hydrolysis of the Ge-H bond of Ge(SiH$_3$)$_3$-H (a cluster model of SiGe) by water assisted by NH$_3$ in aqueous solution, 3 extra explicit H2O, [etchant] = 1 M, direct route, no adduct
functional: ωB97M-V/SMD//B3LYP-D4
remark: this method missed its lab check; ωB97M-V's barriers for Ge and SiGe are far above those from measured etch rates
gas-phase electronic component of the free-energy barrier at 25 °C: 156.0 kJ mol⁻¹
ΔΔG‡_solv (continuum model, 25 °C): -52.9 kJ mol⁻¹
zero-point correction to the Gibbs free energy barrier at 25 °C: -7.5 kJ mol⁻¹
thermal enthalpy contribution to ΔG‡ at 25 °C: 0.6 kJ mol⁻¹
entropic contribution (−TΔS‡) to the Gibbs free energy of activation at 25 °C: 51.6 kJ mol⁻¹

oxidation of the Si–Ge bond in the SiGe cluster model Si(GeH$_3$)$_3$-GeH$_3$ by H$_2$SO$_5$ in aqueous solution, microsolvated by 3 additional waters, 1 M etchant with its components preassociated, oxidation in a single step
functional: ωB97M-V/SMD//B3LYP-D4
remark: this method missed its lab check; probably too high, as this functional overestimates saddles with a long O-O bond; ωB97M-V's barriers for Ge and SiGe are far above those from measured etch rates
gas-phase electronic component of the free-energy barrier at 25 °C: 67.6 kJ mol⁻¹
ΔΔG‡_solv (continuum model, 25 °C): 25.0 kJ mol⁻¹
zero-point correction to the Gibbs free energy barrier at 25 °C: -5.6 kJ mol⁻¹
thermal enthalpy contribution to ΔG‡ at 25 °C: 3.9 kJ mol⁻¹
entropic contribution (−TΔS‡) to the Gibbs free energy of activation at 25 °C: 49.2 kJ mol⁻¹

aqueous cleavage of the Si-C bond of SiF$_3$-CH$_2$OH (a cluster model of a low-k film, as made or after a plasma) by HF, extra explicit waters: 3, etchant: 1 M, mechanism: associative
functional: ωB97M-V/SMD//B3LYP-D4
remark: this method missed its lab check
gas-phase electronic component of the free-energy barrier at 25 °C: 120.3 kJ mol⁻¹
ΔΔG‡_solv (continuum model, 25 °C): 22.6 kJ mol⁻¹
zero-point correction to the Gibbs free energy barrier at 25 °C: -13.4 kJ mol⁻¹
thermal enthalpy contribution to ΔG‡ at 25 °C: -0.2 kJ mol⁻¹
entropic contribution (−TΔS‡) to the Gibbs free energy of activation at 25 °C: -2.1 kJ mol⁻¹

cleavage of B-O in BF$_2$-OSi(OH)$_3$ (cluster model for borosilicate glass) by HF alongside HCl, in water, 3 additional explicit water molecules, 1 M preassociated etchant, associative pathway
functional: ωB97M-V/SMD//B3LYP-D4
remark: this method missed its lab check; rough, as its top isn't a saddle
gas-phase electronic component of the free-energy barrier at 25 °C: 27.7 kJ mol⁻¹
ΔΔG‡_solv (continuum model, 25 °C): 59.2 kJ mol⁻¹
zero-point correction to the Gibbs free energy barrier at 25 °C: -11.8 kJ mol⁻¹
thermal enthalpy contribution to ΔG‡ at 25 °C: 5.0 kJ mol⁻¹
entropic contribution (−TΔS‡) to the Gibbs free energy of activation at 25 °C: -12.8 kJ mol⁻¹

aqueous Si-O scission with OH⁻ as the etching species (SiF$_3$-OSi(OH)$_3$ cluster for SiO$_2$), no further explicit waters, etchant at 1 mol/L, associative path
functional: ωB97M-V/SMD//B3LYP-D4
remark: this method missed its lab check; with so few waters the barrier may be far off
gas-phase electronic component of the free-energy barrier at 25 °C: 81.0 kJ mol⁻¹
ΔΔG‡_solv (continuum model, 25 °C): 13.4 kJ mol⁻¹
zero-point correction to the Gibbs free energy barrier at 25 °C: -5.6 kJ mol⁻¹
thermal enthalpy contribution to ΔG‡ at 25 °C: 0.5 kJ mol⁻¹
entropic contribution (−TΔS‡) to the Gibbs free energy of activation at 25 °C: -2.6 kJ mol⁻¹

the aqueous cleavage of the Si-O bond of Si(GeH3)3-OH (a cluster model of SiGe) by water, 3 further explicit waters, in pure water, associative path
functional: ωB97M-V/SMD//B3LYP-D4
remark: this method missed its lab check
gas-phase electronic component of the free-energy barrier at 25 °C: 54.5 kJ mol⁻¹
ΔΔG‡_solv (continuum model, 25 °C): -19.0 kJ mol⁻¹
zero-point correction to the Gibbs free energy barrier at 25 °C: 2.3 kJ mol⁻¹
thermal enthalpy contribution to ΔG‡ at 25 °C: -0.7 kJ mol⁻¹
entropic contribution (−TΔS‡) to the Gibbs free energy of activation at 25 °C: 47.0 kJ mol⁻¹

the aqueous cleavage of the Si-C bond of Si(OH)3-CH3 (a cluster model of a low-k organosilicate) by F⁻, 6 further explicit waters, etchant at 1 mol/L, associative path
functional: ωB97M-V/SMD//B3LYP-D4
remark: this method missed its lab check
gas-phase electronic component of the free-energy barrier at 25 °C: 37.4 kJ mol⁻¹
ΔΔG‡_solv (continuum model, 25 °C): 67.8 kJ mol⁻¹
zero-point correction to the Gibbs free energy barrier at 25 °C: -2.5 kJ mol⁻¹
thermal enthalpy contribution to ΔG‡ at 25 °C: 0.1 kJ mol⁻¹
entropic contribution (−TΔS‡) to the Gibbs free energy of activation at 25 °C: 50.5 kJ mol⁻¹

wet chemical oxidation of the Si-Ge bond in SiGe (cluster model SiH$_2$(GeH$_3$)-GeH$_3$) by HO$_2$⁻ in water, multistep oxidation, 1 extra explicit water, 1 M etchant
functional: ωB97M-V/SMD//B3LYP-D4
remark: this method missed its lab check; with so few waters the barrier may be far off; ωB97M-V's barriers for Ge and SiGe are far above those from measured etch rates
gas-phase electronic component of the free-energy barrier at 25 °C: -137.2 kJ mol⁻¹
ΔΔG‡_solv (continuum model, 25 °C): 129.1 kJ mol⁻¹
zero-point correction to the Gibbs free energy barrier at 25 °C: 0.9 kJ mol⁻¹
thermal enthalpy contribution to ΔG‡ at 25 °C: 2.1 kJ mol⁻¹
entropic contribution (−TΔS‡) to the Gibbs free energy of activation at 25 °C: 43.7 kJ mol⁻¹

Ge–Ge bond oxidation by H$_2$O$_2$ in water (GeH(GeH$_3$)(SiH$_3$)-GeH$_3$ cluster model of SiGe), 3 extra explicit waters, c(etchant) = 1 mol/L, oxidation in one step
functional: ωB97M-V/SMD//B3LYP-D4
remark: this method missed its lab check; ωB97M-V's barriers for Ge and SiGe are far above those from measured etch rates
gas-phase electronic component of the free-energy barrier at 25 °C: 73.4 kJ mol⁻¹
zero-point correction to the Gibbs free energy barrier at 25 °C: 0.7 kJ mol⁻¹
thermal enthalpy contribution to ΔG‡ at 25 °C: 0.4 kJ mol⁻¹

In-O bond breaking by Cl⁻(aq) in In$_2$O$_3$ modeled as an In(OH)$_2$(H$_2$O)-OIn(OH)$_2$(H$_2$O) cluster, plus 3 explicit H2O, etchant conc. 1 M, route beginning with attachment of the incoming group to the metal
functional: ωB97M-V/SMD//B3LYP-D4
remark: this method missed its lab check; the metal has fewer neighbors than in many solids, so may react far more easily than its film; the metal may hold too few waters; ωB97M-V's barriers on metals are below measured ones; forms with a further bridge, which can be much lower, were left out
gas-phase electronic component of the free-energy barrier at 25 °C: 15.6 kJ mol⁻¹
ΔΔG‡_solv (continuum model, 25 °C): 17.8 kJ mol⁻¹
zero-point correction to the Gibbs free energy barrier at 25 °C: 3.5 kJ mol⁻¹
thermal enthalpy contribution to ΔG‡ at 25 °C: -5.1 kJ mol⁻¹
entropic contribution (−TΔS‡) to the Gibbs free energy of activation at 25 °C: 10.2 kJ mol⁻¹